First-principles data

When Au2Zr in I4/mmm, No. 139 is calculated with r²SCAN, the absolute local spin moment on Zr including SOC is 0.20 μB.

We ran r²SCAN on AuCuAg2F6 in P-1, No. 2 and found that its absolute local spin moment on Cu including SOC is 0.71 μB and its absolute local spin moment on Au including SOC is 0.48 μB.

When MoCrRuPt in Pmmm is calculated with r²SCAN, the absolute local spin moment on Mo including SOC is 0.64 μB, the absolute local spin moment on Cr including SOC is 2.46 μB, the absolute local spin moment on Ru including SOC is 0.17 μB and the total spin magnetic moment with spin-orbit coupling is 1.65 μB per formula unit.

When Pt12Co3Mn in P4/mmm, No. 123 is calculated with r²SCAN, the absolute local spin moment on Mn including SOC is 4.07 μB, the absolute local spin moment on Co including SOC is 2.30 μB, the absolute local spin moment on Pt including SOC is 0.25 μB and the total spin magnetic moment with spin-orbit coupling is 13.53 μB per formula unit.

When Mn5V4Ta in P4/mmm, No. 123 is calculated with r²SCAN, the absolute local spin moment on V including SOC is 1.95 μB.

We ran r²SCAN on BiCoY4 in C2/c, No. 15 and found that its absolute local spin moment on Y including SOC is 0.11 μB and its absolute local spin moment on Co including SOC is 1.18 μB.

We ran r²SCAN on ZrTa2 in Fd-3m and found that its absolute local spin moment on Zr including SOC is 0.16 μB and its total spin magnetic moment with spin-orbit coupling is 0.55 μB per formula unit.

When Cr3Mn2KTe8 in C2/m, No. 12 is calculated with r2SCAN+rVV10, the absolute local spin moment on Mn including SOC is 4.14 μB, the absolute local spin moment on Cr including SOC is 3.24 μB, the absolute local spin moment on Te including SOC is 0.16 μB and the total spin magnetic moment with spin-orbit coupling is 17.34 μB per formula unit.

We ran r²SCAN on Ir6RhFe in P4/mmm, No. 123 and found that its absolute local spin moment on Fe including SOC is 3.18 μB.

We ran r2SCAN+U on GaNiTlO4 in Imma, No. 74 and found that its absolute local spin moment on Ni including SOC is 1.70 μB.

We ran r2SCAN+U on W3NpRb2O12 in R-3m, No. 166 and found that its absolute local spin moment on Np including SOC is 2.41 μB.

We ran r²SCAN on Pt4IrSc5 in P4/mmm, No. 123 and found that its absolute local spin moment on Ir including SOC is 0.18 μB and its total spin magnetic moment with spin-orbit coupling is 0.15 μB per formula unit.

When BaSnVF6 in P1 is calculated with r2SCAN+U, the absolute local spin moment on V including SOC is 2.21 μB and the total spin magnetic moment with spin-orbit coupling is 3.00 μB per formula unit.

When PuY2Rb2S6 in C2/m, No. 12 is calculated with r2SCAN+rVV10, the absolute local spin moment on Pu including SOC is 3.77 μB.

We ran r²SCAN on PtMn4Ta in F-43m, No. 216 and found that its absolute local spin moment on Mn including SOC is 2.79 μB and its absolute local spin moment on Pt including SOC is 0.15 μB.

When CaPt2O6 in P-31m is calculated with r²SCAN, the absolute local spin moment on Pt including SOC is 0.26 μB, the absolute local spin moment on O including SOC is 0.15 μB and the total spin magnetic moment with spin-orbit coupling is 1.64 μB per formula unit.